At the MACE-MPA-0+D3(BJ) (machine-learned potential) level, Sr3CaSO3 (space group Amm2, orthorhombic) (remark: doubtful: the cell and its end members may not have kept one structure) shows a mixing energy relative to Sr3CaO4 and Sr3CaS4 in the Cmmm structure of 94.80 meV per atom.